Simulation summary

cubic Y2MgSe4 (space group Fd-3m, cubic) by DD-r2SCANH with spin-orbit coupling → DD-r2SCANH minimum direct gap minus fundamental gap 0.00 eV
PbHgP2Se6 (space group P21) by DD-r2SCANH with spin-orbit coupling → DD-r2SCANH minimum direct gap minus fundamental gap 0.06 eV
rhombohedral Li2Pb2Te3 (space group R-3m, rhombohedral) by DD-r2SCANH with spin-orbit coupling → DD-r2SCANH minimum direct gap minus fundamental gap 0.00 eV
tetragonal NbVO2(PO4)2 (space group P4/n, tetragonal) by DD-r2SCANH with spin-orbit coupling → DD-r2SCANH minimum direct gap minus fundamental gap 0.00 eV
monoclinic LiCa2SiN3 (space group C2/c, monoclinic) by DD-r2SCANH → DD-r2SCANH minimum direct gap minus fundamental gap 0.04 eV
Cd(OH)Br (space group C2/m) by DD-r2SCANH with spin-orbit coupling → DD-r2SCANH minimum direct gap minus fundamental gap 0.24 eV
tetragonal KAlSiTe4 (space group P4/nbm, tetragonal) by DD-r2SCANH with spin-orbit coupling → DD-r2SCANH minimum direct gap minus fundamental gap 0.00 eV
triclinic Mg5CdTe2O12 (space group P1, triclinic) by DD-r2SCANH with spin-orbit coupling → DD-r2SCANH minimum direct gap minus fundamental gap 0.07 eV